optB88-vdW//r2SCAN+rVV10 gives HfCl4 adsorbed on a full inhibitor layer of benzenethiol (bound by PhSH → C6H5S* + ½ H2; 5.4 per nm²) on clean copper (111) surface (1.48 nm² cell) (remark: not checked against measurements) a molecular adsorption energy (negative if bound) of -0.49 eV.
rev-vdW-DF2//r2SCAN+rVV10 predicts that dichlorobis(cyclopentadienyl)hafnium adsorbed on a full inhibitor layer of aniline (bound by aniline + OH* → C6H6N* + H2O; 4.2 per nm²), less one molecule per cell, on amorphous HfO₂ with 6.7 OH per 100 Å² of surface (1.19 nm² cell) (remark: not checked against measurements; one patch of a glass that a learned potential made) has a molecular adsorption energy (negative if bound) of -0.77 eV.
ωB97M-V//r2SCAN+rVV10 gives HfI4 adsorbed on a full inhibitor layer of acetylacetone (enol) (bound by Hacac + NH2* → C5H7O2* + NH3; 3.4 per nm²), less one molecule per cell, on a-Si₃N₄ slab terminated by NH₂ (4.3 nm⁻²) and NH (4.3 nm⁻²) (1.16 nm² cell) (remark: not checked against measurements; one patch of a glass that a learned potential made; the slab has a lower form) a molecular adsorption energy (negative if bound) of -1.74 eV.
optB88-vdW//r2SCAN+rVV10 gives bis(dimethylamino)dimethylsilane adsorbed on clean TiN (100) facet (1.16 nm² cell) (remark: not checked against measurements) a molecular adsorption energy (negative if bound) of -1.40 eV.
rev-vdW-DF2//r2SCAN+rVV10 predicts that butyl(dimethylamino)dimethylsilane adsorbed on amorphous SiO2 with 4.1 OH per nm² (1.45 nm² cell) (remark: not checked against measurements; one patch of a glass that a learned potential made; the slab has a lower form) has a molecular adsorption energy (negative if bound) of -1.17 eV.
HSE06-D3(BJ)//r2SCAN+rVV10 gives (dimethylamino)dimethyl(3,3,3-trifluoropropyl)silane adsorbed on amorphous Al2O3 with 7.2 OH per nm² (1.11 nm² cell) (remark: not checked against measurements; one patch of a glass that a learned potential made; the slab has a lower form) a molecular adsorption energy (negative if bound) of -1.34 eV.
optB88-vdW//r2SCAN+rVV10 predicts that MoCl5 adsorbed on a full inhibitor layer of butanethiol (bound by BuSH + OH* → C4H9S* + H2O; 2.7 per nm²), less one molecule per cell, on amorphous TiO2 with 4.1 OH per nm² (1.46 nm² cell) (remark: not checked against measurements; one patch of a glass that a learned potential made) has a molecular adsorption energy (negative if bound) of -1.82 eV.
r2SCAN+rVV10 gives tetrakis(dimethylamido)hafnium adsorbed on a full inhibitor layer of aniline (bound by aniline → C6H6N* + ½ H2; 2.6 per nm²) on clean molybdenum (110) surface (1.54 nm² cell) (remark: not checked against measurements) a molecular adsorption energy (negative if bound) of -0.89 eV.
RPBE//r2SCAN+rVV10 gives bis(cyclopentadienyl)dimethylhafnium adsorbed on clean tungsten (110) surface (1.13 nm² cell) (remark: not checked against measurements; the adsorbed molecule has a nearly broken bond) a molecular adsorption energy (negative if bound) of -0.92 eV.
HSE06-D3(BJ)//r2SCAN+rVV10 gives Ge2H6 adsorbed on Si(100)-2×1:H, with a single H on every dimer atom (1.18 nm² cell) (remark: not checked against measurements) a molecular adsorption energy (negative if bound) of -0.54 eV.
optB88-vdW//r2SCAN+rVV10 predicts that HfCl4 adsorbed on a full inhibitor layer of trimethylamine (bound by NMe3 → C3H8N* + ½ H2; 3.2 per nm²) on clean ruthenium (0001) surface (1.57 nm² cell) (remark: not checked against measurements; it binds more strongly between the inhibitors) has a molecular adsorption energy (negative if bound) of -0.61 eV.
r2SCAN+rVV10 predicts that MoO2Cl2 adsorbed on clean platinum (111) surface (1.07 nm² cell) (remark: its electronic state is in doubt; the adsorbed molecule has a nearly broken bond) has a molecular adsorption energy (negative if bound) of -1.71 eV.
rev-vdW-DF2//r2SCAN+rVV10 predicts that SiH3Cl adsorbed on Ge(100)-2×1:H, with a single H on every dimer atom (1.28 nm² cell) (remark: not checked against measurements) has a molecular adsorption energy (negative if bound) of -0.25 eV.
optB88-vdW//r2SCAN+rVV10 gives MoCl5 adsorbed on a full inhibitor layer of (dimethylamino)trimethylsilane (bound by SiMe3(NMe2) → SiC3H9* + C2H6N*; 1.3 per nm²) on clean (001) surface of C54-type TiSi₂ (1.57 nm² cell) (remark: not checked against measurements; includes a rearrangement of the surface; the slab has a lower form) a molecular adsorption energy (negative if bound) of -6.47 eV.
ωB97M-V//r2SCAN+rVV10 gives MoO2Cl2 adsorbed on amorphous InGaZnO₄ with 6.9 OH per 100 Å² of surface (1.16 nm² cell) (remark: not checked against measurements; one patch of a glass that a learned potential made; the adsorbed molecule has a nearly broken bond; the slab has a lower form) a molecular adsorption energy (negative if bound) of -2.06 eV.
ωB97M-V//r2SCAN+rVV10 gives MoO2Cl2 adsorbed on amorphous WO3 with 4.1 OH per nm² (a model of tungsten's native oxide) (1.46 nm² cell) (remark: not checked against measurements; one patch of a glass that a learned potential made) a molecular adsorption energy (negative if bound) of -0.83 eV.